Formula	Space group	System	Method	Remark	Result
Si dangling bond with three Si back-bonds in the near-interface region of Si(001) covered by HfO<sub>2</sub>	-	0.6 Å into the Si from interface 1, the upper (001) face of Si against HfO2, total charge 0, reaction: Si• + H2 → Si-H + H	RPBE	one path at one site in one model; the released atom ends up bonded, not free; the same calculation in HSE06 missed its lab check	energy change from the isolated neutral dangling bond and gaseous H<sub>2</sub> to the initial state 0.63 eV; ΔE<sub>TS</sub> vs. DB⁰ + H<sub>2</sub>(g) 1.65 eV; FS energy referenced to the separated reactants, neutral dangling bond and gas-phase H<sub>2</sub> 0.90 eV; reaction energy ΔE<sub>r</sub> with non-interacting reactants and non-interacting products 1.51 eV
gaseous Ga(allyl)Me	-	name: (allyl)(methyl)gallium	ωB97X-D3(BJ)	-	Hirshfeld charge of the gallium atom 0.31 e; Hirshfeld charge of the allyl group -0.15 e; Hirshfeld fragment charge of the CH3 ligand -0.15 e; net Hirshfeld spin population at the Ga site 0.71; Hirshfeld spin population on the allyl ligand 0.16; Hirshfeld-partitioned spin population of the methyl fragment 0.13
non-polar orthorhombic (Pbcn) HfO2 with Si on 6.25% of the cation sites	-	clamped to the polar phase's (001) plane at -3% biaxial strain, in its own lowest orientation, one quasi-random Hf30Si2O64 cell	PBEsol	not checked against measurements	smallest pseudocubic lattice constant 4.838 angstrom; intermediate pseudocubic lattice parameter 5.107 angstrom; longest cell edge in the pseudocubic setting 5.672 angstrom
diamond cubic silicon	Fd-3m, #227	point defect Zr<sub>i</sub>, total spin moment of 3 μB in the +1 charge state and 2 μB in the 0 charge state	DD-r2SCAN	the spin is unsure; from an extrapolated curve; such barriers missed their lab check, and real ones can be far lower	classical electron capture barrier at charge +1 from the configuration coordinate diagram 0.32 eV
bare Al(111) facet	-	reaction Hf(NMe2)4 → Hf(NMe2)3* + NMe2* (dissociative adsorption), 1.10 nm² simulation cell	r2SCAN+rVV10	crowded by its periodic images; the saddle covers only part of the step; the saddle may be that of another motion	transition-state interatomic distance of the Hf–N bond broken in the reaction 4.49 angstrom; lower bound on the imaginary frequency of the transition state 74 cm-1
Si<sub>3</sub>H<sub>8</sub> on Si-terminated TaSi<sub>2</sub>(10-12) with 6.5 I atoms per nm² preadsorbed	-	periodic surface cell of 1.53 square nanometres	RPBE//rev-vdW-DF2	the search may have missed a lower arrangement of the layer; a rough estimate, and no saddle	energy for the molecule to squeeze through the adlayer, with the gas-phase molecule as zero 3.26 eV
Σ11 (113)[1-10] symmetric tilt grain boundary in CsCl-type IrAl	-	-	PBEsol	not checked against measurements	work of separation per unit area 3.96 J/m^2
vacuum-separated HfO<sub>2</sub> (111) slab containing 5 cation layers and constructed from the monoclinic structure (space group P21/c)	-	each face losing 2 O per 49 Å² and gaining 2 F for every O lost	one-shot HSE06 on r2SCAN+rVV10 orbitals and geometries	this method missed its lab check; the k-mesh can miss a band edge	ionization energy from the bulk VBM averaged over both surfaces 9.28 eV
aqueous equilibrium [Ge(OH)5]⁻ + C6H6O2 ⇌ [Ge(C6H4O2)(OH)3]⁻ + 2 H2O	-	ligand, in any protonation state: catecholate	ωB97M-V/SMD//B3LYP-D4 with 12 explicit outer waters plus a DLPNO-CCSD(T) correction found without them	not checked against measurements, and ωB97M-V/SMD's mean absolute error on binding constants is 1.8 log units	log_10 K (25 °C) 7.0
rs-Al<sub>0.67</sub>Sc<sub>0.33</sub>N doped with 6.25 cat.% Mg and compensated by V_N on 2.08% of the N sites	-	cell and ions relaxed to zero stress, single Al<sub>29</sub>Sc<sub>16</sub>Mg<sub>3</sub>N<sub>47</sub> SQS cell	r2SCAN+rVV10	-	Bader charge of Al (average) 2.52 e; Bader charge of Sc (average) 1.89 e; Bader charge of Mg (average) 1.71 e; Bader charge of N (average) -2.30 e
pre-reactive complex for the protonolysis reaction MoOCl<sub>4</sub> + H<sub>2</sub>O<sub>2</sub> → MoO(OOH)Cl<sub>3</sub> + HCl in the gas phase	-	multiplicity = 1	ωB97M-V//ωB97X-D3(BJ)	not checked against measurements	enthalpy change from the free reactants at 298 K -55.2 kJ/mol
uncovered (110) face of tantalum	-	C atom (bonded to 3 H and O) of intact adsorbed MeOH, at a coverage of 0.81/nm²	RPBE ΔSCF on r2SCAN+rVV10 geometries	at best metastable, as a reacted form is lower	binding energy E<sub>b</sub> of the carbon 1s level with respect to the Fermi energy after calibration to one experimental line 286.41 eV
amorphous SiO2 with 4.1 OH per nm²	-	N atom (bonded to 2 C and Al) of intact adsorbed Al(NMe2)3, coverage 0.69 per nm²	r2SCAN+rVV10	one small patch, and a learned potential made the glass; the surface is metastable, as it has a lower form; at best metastable, as a reacted form is lower	N–C bond length 1.45 angstrom; N–Al bond length 1.79 angstrom; z coordinate relative to the highest non-hydrogen atom of the slab without adsorbate 0.9 angstrom
second intermediate in the aqueous cleavage of the Si-O bond of Si(NH2)2(OH)-OSiH3 (a cluster model of silicon oxynitride) by H3PO4	-	3 further explicit waters, etchant at 1 mol/L, associative path; at this point: adduct	B3LYP-D4/C-PCM	-	internuclear distance of the scissile Si–O bond to the leaving group 1.637 angstrom
single Ru adatom on the W_0.75Sb_0.25 top layer of W(110)	-	-	transition-state theory on r2SCAN+rVV10	not checked against measurements; the adatom is metastable, as it's lower once it enters or rearranges the surface; the adatom is partly embedded, or the surface buckles under it; the added element's arrangement is assumed	hop frequency per pathway in the easiest direction at 25 °C 2.7e-11 s⁻¹; hop frequency per pathway in the easiest direction at 100 °C 1.1e-06 s⁻¹; hop frequency per pathway in the easiest direction at 250 °C 0.20 s⁻¹; hop frequency per pathway in the easiest direction at 400 °C 160 s⁻¹
interstitial tungsten embedded within a suspended 2H-phase WS<sub>2</sub> monolayer subjected to 2% equibiaxial tension	-	-	r2SCAN+rVV10	the same atoms are lower as another defect; not checked against measurements	binding energy of the free neutral atom to the sheet (positive if bound) 3.28 eV